Computed values

intermetallic CuAl<sub>3</sub> (11-20) surface (R-3m, No. 166), 7.1-Å-thick slab by EAM (force field) -> surface energy 1.18 J/m²
intermetallic AgRu (11-20) surface (P-6m2, No. 187), 6.7-Å-thick slab by PBE -> surface energy 1.18 J/m²
pyrite-type RuTe<sub>2</sub> (001) surface, 12.8-Å-thick slab by SevenNet-0 (machine-learned potential) -> surface energy 0.60 J/m²
intermetallic PtCu<sub>5</sub> (100) surface (C2/m, No. 12), 5.2-Å-thick slab by AM05 (remark: doubtful: it includes the strain energy of another functional's geometry) -> surface energy 2.07 J/m²
SnSiC<sub>2</sub> (10-10) surface (P6<sub>3</sub>mc, No. 186), 5.8-Å-thick slab by PBE -> surface energy 1.49 J/m²
scandium indium nitride Sc<sub>2</sub>InN<sub>3</sub> (I4/mmm, No. 139), (110)-oriented surface, 6.7-Å-thick slab by PBE -> surface energy 1.03 J/m²
α-Zr (P63/mmc), (10-10) surface, 11.0 Å film by r2SCAN (remark: doubtful: it includes the strain energy of another functional's geometry) -> surface energy 1.80 J/m²; vs experiment: Zr (α (hcp), P63/mmc): mean surface energy 1.9 J/m²
alpha-Co (10-10) surface (P6<sub>3</sub>/mmc, No. 194), 12.8-Å-thick slab by SevenNet-0 (machine-learned potential) -> surface energy 2.02 J/m²; vs experiment: Co (β (HCP), P63/mmc): mean surface energy 2.1 J/m²